Computed values

## Cs$_2$Rb$_2$IBr$_3$ (space group Cm)
GGA-PBEsol results
static relative permittivity: 5.6

## RbScTe2 (space group P63/mmc)
GGA-PBEsol results
electron effective mass m*: 0.59 m₀

## MnCoNi4 (space group Pmmm)
AM05 results
net magnetic moment μ: 1.17 μB/atom

## Cs$_2$Na$_2$MgZnO$_4$ (space group C2)
r2SCAN+D3(BJ)-ATM results
formation energy from the elements: -1.75 eV/atom

## ScNbS$_4$ (space group P2/c)
r2SCAN+SOC results
formation energy from the elements: -1.40 eV/atom

## In2AlGaSSe3 (space group Cm)
r2SCAN+D3(BJ)-ATM+SOC results
formation energy from the elements: -0.75 eV/atom

## MgZnSe2 (space group P3m1), -2% uniaxial strain along [0001]
B1WC results
calculated bandgap: 2.57 eV

## FePt$_2$Cd (space group P4/mmm)
SOGGA results
lowest zone-center optical phonon frequency (negative if imaginary): 85.21 cm⁻¹

## Y$_2$Si (space group I4/mcm)
LDA results
remark: doubtful: it includes the strain energy of another functional's geometry
formation energy from the elements: -0.54 eV/atom

## BaSnZnSb$_2$ (space group Cmc2$_1$)
PET-MAD-S 1.6 (machine-learned potential) results
formation energy from the elements: -0.53 eV/atom

## CsRbK2Zn2O4 (space group Amm2)
SevenNet-l3i5 (machine-learned potential) results
G$_{Hill}$: 11.31 GPa
Young's modulus (Voigt–Reuss–Hill average): 29.15 GPa
maximum phonon frequency at Γ (simulation cell): 779.4 cm⁻¹
Voigt-Reuss-Hill Poisson ratio ν$_{VRH}$: 0.288
isotropic aggregate V$_P$: 3.346 km/s
v$_t$ (polycrystal): 1.825 km/s

## Co$_2$HfSi$_2$ (space group I4/mmm), (110) biaxial strain, ε$_∥$ = +2%, ε$_⊥$ = 0
GGA-PBEsol results
density of states within about 0.2 eV of the Fermi energy: 0.533 states/eV per atom
ΔE vs. the undeformed cell: 15.49 meV/atom
average in-plane stress (σ$_{xx}$ + σ$_{yy}$)/2 (tensile > 0): 9.107 GPa

## CoPt$_4$Ni (space group P4/mmm)
PBEsol+DMFT results
maximum PM-phase persistent d-shell moment: 1.326 μ_B
maximum instantaneous local moment of a d shell: 1.802 μ_B
ratio of the quasiparticle effective mass to the band mass: 2.090

## Mg4SeTe3 (space group Pm)
PET-OMat-S (machine-learned potential) results
V/N: 32.5 A^3/atom

## Nb$_4$CN$_3$ (space group Amm2)
vdW-DF3-opt1 results
formation energy from the elements: -1.16 eV/atom

## TiPtS$_3$Se (space group P3m1), -1.6% (0001) biaxial strain
r2SCAN+D3(BJ) results
lowest zone-center optical phonon frequency (negative if imaginary): 33.30 cm⁻¹